Computed values

formula & system & functional & remark & oxygen 1s core-level binding energy minus its mean value in the film without defects [eV] \\
\hline
amorphous In-Ga-Zn oxide (In:Ga:Zn = 5:1:3) & O atom (neighbours Ga at 1.84 Å (which has 4 O), Zn at 1.94 Å (4 O), In at 2.13 Å (5 O); 2.44 Å from the defect) at an O vacancy with one H 2.4 Å away (charge -1; as H on metal; the missing O was bonded to 2 In, 1 Ga and 1 Zn; the metals nearest to the vacant site are In at 1.5 Å, In at 1.8 Å, Zn at 2.6 Å, Ga at 2.9 Å and Zn at 3.7 Å) & r²SCAN ΔSCF & not checked against measurements; a learned potential made the glass; it may ionize in a larger cell; metals trap two of the electrons, and in HSE06 such forms are almost never as stable as charge +1; without the cell's charged background, about 0.2 eV higher per unit of positive charge & -0.36 \\
a-InZnO (In:Zn = 1:3) & O atom (neighbours Zn at 1.99 Å (which has 3 O), Zn at 2.06 Å (4 O), In at 2.12 Å (5 O), In at 2.19 Å (6 O); 2.0 Å from the defect) at an O vacancy (charge 0; the missing O was bonded to 3 In and 1 Zn; nearest metals In at 1.8 Å, In at 2.0 Å, Zn at 2.5 Å, In at 2.7 Å and In at 3.5 Å) & LAK ΔSCF on r²SCAN geometries & not checked against measurements; a learned potential made the glass; it may ionize in a larger cell & 0.13 \\